Within r2SCAN, MnPd5Sn (P4/mmm) is found to have an absorption cross section per unit volume of a small sphere in water from 400 to 700 nm of 15 μm²/μm³ and an absorption cross section per unit volume of a small sphere in water from 700 to 1350 nm of 5.6 μm²/μm³.
WNiB (Pnma) was studied in r2SCAN, where its absorption cross section per unit volume of a small sphere in water from 400 to 700 nm equals 10 μm²/μm³ and its absorption cross section per unit volume of a small sphere in water from 700 to 1350 nm equals 3.7 μm²/μm³.
Within r2SCAN, YSc5Ir6 (Cmmm) is found to have an absorption cross section per unit volume of a small sphere in water from 400 to 700 nm of 23 μm²/μm³ and an absorption cross section per unit volume of a small sphere in water from 700 to 1350 nm of 3.7 μm²/μm³.
ZrFe4Cu (F-43m) was studied in r2SCAN, where its absorption cross section per unit volume of a small sphere in water from 400 to 700 nm equals 16 μm²/μm³ and its absorption cross section per unit volume of a small sphere in water from 700 to 1350 nm equals 4.0 μm²/μm³.